CaSb2S4 (C2) / r2SCAN+rVV10 and r2SCAN / piezoelectric stress coefficient e_33 maximized over crystal orientation 0.23 C/m2 / unsigned hydrostatic piezo coefficient d_h 3.0 pC/N / (k_t²)_max 0.5 %
HfPN3 (C2/c), n-type carriers / r2SCAN + spin-orbit coupling / largest ratio of power factor to scattering time at room temperature 16 ×10¹⁰ W/(m K² s) / largest ratio of power factor to scattering time at 600 K 29 ×10¹⁰ W/(m K² s) / largest ratio of power factor to scattering time at 900 K 37 ×10¹⁰ W/(m K² s)
InMgAgF6 (P42nm) / DFT-r2SCAN / strongest IR peak position 460 cm^-1 / IR intensity of the most intense mode 474 km/mol / summed IR intensity ΣI_IR 2089 km/mol / frequency of the highest polar LO mode 549 cm^-1
TiCu2Cs2Se4 (P42/mcm) / r2SCAN and r2SCAN+rVV10 / ε_∞ 5.61 / vibrational part of the static dielectric constant 2.37 / refractive index 2.37 / birefringence 0.296 / normal-incidence reflectance below the band gap 0.165 / electronic polarisability 35.0 Å³ per formula unit
Sn2Rb2O3 (R-3m), n-type carriers / r2SCAN + spin-orbit coupling / maximum power factor divided by relaxation time at room temperature with a Seebeck coefficient magnitude of at least 100 μV/K 2.6 ×10¹⁰ W/(m K² s) / maximum power factor divided by relaxation time at 600 K with a Seebeck coefficient magnitude of at least 100 μV/K 14 ×10¹⁰ W/(m K² s) / maximum power factor divided by relaxation time at 900 K with a Seebeck coefficient magnitude of at least 100 μV/K 30 ×10¹⁰ W/(m K² s)
Ca2BaSbAs (P4mm) / r2SCAN and r2SCAN+rVV10 / largest linear electro-optic coefficient 6.29 pm/V / max. electro-optic FOM (n³r) 96.6 pm/V / maximum electro-optic figure of merit n³r/ε (ε along the field) 8.22 pm/V
CuP2 (P21/c) / DFT-r2SCAN / average on-site IFC (Cu) 88 N/m / average on-site IFC (P) 216 N/m
PbBaSi2O6 (Cmcm), n-type carriers / r2SCAN + spin-orbit coupling / largest ratio of power factor to scattering time at room temperature 11 ×10¹⁰ W/(m K² s) / largest ratio of power factor to scattering time at 600 K 18 ×10¹⁰ W/(m K² s) / largest ratio of power factor to scattering time at 900 K 23 ×10¹⁰ W/(m K² s)
ZrCl4 (P2/c), 300 K / r2SCAN+rVV10 / median group velocity v_g of the heat carriers in the most thermally resistive direction 1.2 km s⁻¹ / median lifetime of heat-carrying phonons along the direction of lowest thermal conductivity 5.7 ps
pseudowollastonite-type BaGeO3 / DFT-r2SCAN / total (electronic + ionic) dielectric constant 8.3
Sr3AlAs3 (Cmce) / r2SCAN+rVV10 / square root of the per-axis mean-square displacement (MSD) of Sr at 298 K 0.106 Å / square root of the per-axis mean-square displacement (MSD) of Al at 298 K 0.094 Å / square root of the per-axis mean-square displacement (MSD) of As at 298 K 0.100 Å
Al3Co4Si (P4/mmm) / DFT-PBEsol / EPC constant λ for minority-spin electrons 0.053 / transport e-ph coupling strength of minority-spin electrons 0.053
Sn3Bi2Se6 (R-3m) / r2SCAN and r2SCAN+rVV10 / ε_∞ 24.5 / vibrational part of the static dielectric constant 233 / refractive index 4.95 / birefringence 0.883 / normal-incidence reflectance below the band gap 0.441 / electronic polarisability 64.9 Å³ per formula unit
rock-salt LiI / r2SCAN+rVV10 / square root of the per-axis mean-square displacement (MSD) of Li at 0 K 0.118 Å / square root of the per-axis mean-square displacement (MSD) of I at 0 K 0.047 Å
ordered Hf0.5Zr0.5O2 (P4/nbm), hole transport / r2SCAN + spin-orbit coupling / thermoelectric power (TEP) at 900 K with doping of 1e+18 per cubic centimetre 924 μV K⁻¹ / thermoelectric power (TEP) at 900 K with doping of 1e+19 per cubic centimetre 726 μV K⁻¹ / thermoelectric power (TEP) at 900 K with doping of 1e+20 per cubic centimetre 527 μV K⁻¹ / thermoelectric power (TEP) at 900 K with doping of 1e+21 per cubic centimetre 329 μV K⁻¹
Ba3B6O13H2 (Pc), 300 K / DFT-r2SCAN / median group velocity v_g of the heat carriers in the most thermally resistive direction 1.5 km s⁻¹ / median lifetime of heat-carrying phonons along the direction of lowest thermal conductivity 6.2 ps